First-principles data

Formula & Space group & Case & Functional & Remark & Result \\
\hline
ordered Si$_{2.25}$Ge$_{0.75}$N$_4$ & P1, triclinic & neutral N-site vacancy (VN) (site 3 of 16), supercell size: 28 atoms & PBE & - & average outward movement of the atoms coordinating the defect site -0.036 Å; greatest distance moved by any host atom 0.166 Å \\
CuPt-ordered GaP$_{0.5}$As$_{0.5}$ & - & neutral Ga-site vacancy (VGa) (next to 3 As and 1 P), supercell size: 28 atoms & PBE & - & average outward movement of the atoms coordinating the defect site -0.268 Å; greatest distance moved by any host atom 0.328 Å \\
Hg4ZnTe5 & Cm & neutral Te vacancy (site 2 of 5), 30-atom cell & PBEsol & - & average outward movement of the atoms coordinating the defect site -0.108 Å; greatest distance moved by any host atom 1.925 Å \\
Sc$_2$InN$_3$ & Immm, orthorhombic & neutral N-site vacancy (VN) (site 1 of 2), +2.4% biaxial strain in the (001) plane (cubic {110}), 30-atom supercell & PBEsol & - & average outward movement of the atoms coordinating the defect site 0.068 Å; greatest distance moved by any host atom 0.164 Å \\
Pt$_3$In$_5$Al & P3m1, trigonal & neutral Al-site vacancy (VAl), supercell size: 36 atoms & PBEsol & - & average outward movement of the atoms coordinating the defect site 0.209 Å; greatest distance moved by any host atom 0.305 Å \\
tetragonal CoCu$_2$SiS$_4$ & No. 121 & neutral silicon antisite on the copper site (Si$_{\mathrm{Cu}}$), 32 atoms/cell & PBE & not the ground state & average outward movement of the atoms coordinating the defect site -0.059 Å; greatest distance moved by any host atom 0.115 Å \\
Co$_3$NiSi$_8$ & Cmmm, orthorhombic & neutral Co-site vacancy (VCo) (site 1 of 2), supercell size: 24 atoms & PBEsol & - & average outward movement of the atoms coordinating the defect site -0.030 Å; greatest distance moved by any host atom 0.072 Å \\
MnAu$_2$ & I4/mmm, tetragonal & neutral Mn-site vacancy (VMn), supercell size: 27 atoms & PBE & - & average outward movement of the atoms coordinating the defect site -0.037 Å; greatest distance moved by any host atom 0.051 Å \\
CdScInO$_4$ & R3m, rhombohedral & neutral In-site vacancy (VIn), supercell size: 28 atoms & PBE & - & average outward movement of the atoms coordinating the defect site 0.284 Å; greatest distance moved by any host atom 0.354 Å \\
Sn$_2$Si$_5$ & R3m, rhombohedral & neutral Si on the Sn site (SiSn) (site 1 of 4), supercell size: 42 atoms & r2SCAN & - & average outward movement of the atoms coordinating the defect site -0.179 Å; greatest distance moved by any host atom 0.180 Å \\
Hf$_2$ZrCN$_2$ & P-3m1, trigonal & neutral C on the N site (CN), supercell size: 24 atoms & r2SCAN & - & average outward movement of the atoms coordinating the defect site -0.012 Å; greatest distance moved by any host atom 0.016 Å \\
GaAl$_2$PAs$_2$ & P3m1, trigonal & neutral Al-site vacancy (VAl) (next to 1 As and 3 P), supercell size: 24 atoms & PBEsol & - & average outward movement of the atoms coordinating the defect site -0.172 Å; greatest distance moved by any host atom 0.374 Å \\
In2Al2BAs5 & P1 & neutral As-on-Al antisite (site 2 of 2), 30-atom cell & PBEsol & - & average outward movement of the atoms coordinating the defect site 0.106 Å; greatest distance moved by any host atom 0.241 Å \\
Li6ZnCl8 & Fm-3m & neutral Cl vacancy (6-fold site), 30-atom cell & PBEsol & - & average outward movement of the atoms coordinating the defect site -0.016 Å; greatest distance moved by any host atom 0.020 Å \\
MnNi2In & Fm-3m & neutral Mn vacancy, 32-atom cell & PBE & - & average outward movement of the atoms coordinating the defect site 0.046 Å; greatest distance moved by any host atom 0.053 Å \\
InAs (indium arsenide) & - & neutral In-site vacancy (VIn), supercell size: 32 atoms & PBE & - & average outward movement of the atoms coordinating the defect site -0.299 Å; greatest distance moved by any host atom 0.299 Å \\
ordered Ta$_{0.6}$Nb$_{0.4}$C & C2/m, monoclinic & neutral C-site vacancy (VC) (site 1 of 3), supercell size: 30 atoms & LDA & - & average outward movement of the atoms coordinating the defect site 0.078 Å; greatest distance moved by any host atom 0.089 Å \\
ordered Si$_{0.25}$Ge$_{0.75}$O$_2$ & C2, monoclinic & neutral O-site vacancy (VO) (site 4 of 4), supercell size: 24 atoms & r2SCAN & - & average outward movement of the atoms coordinating the defect site -0.291 Å; greatest distance moved by any host atom 0.509 Å \\
MoAlB MAB phase & - & neutral B-site vacancy (VB), supercell size: 30 atoms & r2SCAN & doubtful: the result may have an error that comes from the set-up or the analysis & average outward movement of the atoms coordinating the defect site -0.075 Å \\
ordered Hf$_{0.5}$Zr$_{0.5}$N & P4/mmm, tetragonal & neutral N-site vacancy (VN) (next to 4 Hf and 2 Zr), 32-atom simulation cell, +1% equibiaxial strain parallel to (001) & PBEsol & - & average outward movement of the atoms coordinating the defect site 0.025 Å; greatest distance moved by any host atom 0.054 Å \\
NaSrAs & P-62m, hexagonal & neutral Sr-site vacancy (VSr), supercell size: 27 atoms & PBEsol & - & average outward movement of the atoms coordinating the defect site -0.033 Å; greatest distance moved by any host atom 0.531 Å \\
smithsonite (zinc carbonate) & R-3c, rhombohedral & neutral Zn-site vacancy (VZn), supercell size: 40 atoms & PBEsol & - & average outward movement of the atoms coordinating the defect site 0.135 Å; greatest distance moved by any host atom 0.178 Å \\
HAlO$_2$ & Cmc2$_1$, orthorhombic & neutral O-site vacancy (VO) (4-fold site), supercell size: 32 atoms & rev-vdW-DF2 & - & average outward movement of the atoms coordinating the defect site -0.030 Å; greatest distance moved by any host atom 0.051 Å \\
ordered Ta$_{0.5}$Nb$_{0.5}$Al$_3$ & Cmmm, orthorhombic & neutral Nb-site vacancy (VNb), -0.75% biaxial strain in the (010) plane ({001} in the parent tetragonal cell), 32-atom supercell & PBEsol & - & average outward movement of the atoms coordinating the defect site -0.021 Å; greatest distance moved by any host atom 0.128 Å \\
TaMoSe$_2$Te$_2$ & P-6m2, hexagonal & neutral Mo on the Te site (MoTe), supercell size: 24 atoms & rev-vdW-DF2 & - & average outward movement of the atoms coordinating the defect site -0.191 Å; greatest distance moved by any host atom 0.207 Å \\
MnCoNi6 & P4/mmm & neutral Ni-on-Co antisite, 32-atom cell & PBEsol & - & average outward movement of the atoms coordinating the defect site 0.008 Å; greatest distance moved by any host atom 0.010 Å \\
CuPt-ordered In$_{0.5}$Ga$_{0.5}$P & R3m, rhombohedral & neutral P-site vacancy (VP) (next to 3 Ga and 1 In), supercell size: 28 atoms & r2SCAN & - & average outward movement of the atoms coordinating the defect site -0.101 Å; greatest distance moved by any host atom 0.798 Å \\
In$_2$GaSbAs$_2$ & P3m1, trigonal & neutral In on the As site (InAs) (site 3 of 4), supercell size: 48 atoms & PBE & - & average outward movement of the atoms coordinating the defect site 0.097 Å; greatest distance moved by any host atom 0.128 Å \\
Zn$_3$S$_2$Se & P2$_1$, monoclinic & neutral Se on the S site (SeS) (site 2 of 2), supercell size: 24 atoms & r2SCAN & - & average outward movement of the atoms coordinating the defect site 0.080 Å; greatest distance moved by any host atom 0.088 Å \\
Tl2Ga2SeTe3 & Fmm2 & neutral Te vacancy (site 2 of 2), 32-atom cell & PBEsol & - & average outward movement of the atoms coordinating the defect site -0.166 Å; greatest distance moved by any host atom 0.413 Å \\
Mg$_2$ZnO$_3$ & C2/m, monoclinic & neutral Mg-site vacancy (VMg) (site 1 of 3), supercell size: 36 atoms & PBE & - & average outward movement of the atoms coordinating the defect site 0.159 Å; greatest distance moved by any host atom 0.179 Å \\
ordered Ta$_3$Sn$_{0.5}$Ge$_{0.5}$ & Pm-3, cubic & neutral Ge-site vacancy (VGe), supercell size: 32 atoms & PBEsol & - & average outward movement of the atoms coordinating the defect site 0.058 Å; greatest distance moved by any host atom 0.065 Å \\